{"compound": "In3GaP2Sb2", "space_group": "Cm", "method": "PET-OMat-S+D3(BJ) (machine-learned potential)", "Hill shear modulus [GPa]": 25.85, "Young's modulus (Voigt–Reuss–Hill average) [GPa]": 66.67, "highest zone-center phonon frequency of the computed cell [1/cm]": 330.0, "polycrystalline Poisson's ratio ν (Hill average)": 0.289, "Vickers hardness (empirical model) [GPa]": 3.904, "vL (polycrystal) [km s⁻¹]": 4.085}
{"compound": "AlAs4In4P", "space_group": "#44", "system": "under uniaxial strain of +1% in the [100] direction", "method": "HSE06", "remark": "without LO-TO splitting", "ω_max(Γ) [1/cm]": 354}
{"compound": "LaMoN3", "space_group": "#26", "method": "PET-OMat-S+D3(BJ) (machine-learned potential)", "remark": "doubtful: it relaxed to a cell whose proportions differ from the given one's by over 8%", "formation enthalpy [eV/atom]": -1.1}
{"compound": "ordered Mg0.5Hg0.5Se", "space_group": "#31", "method": "TPSS", "volume per atom [Å³ per atom]": 26}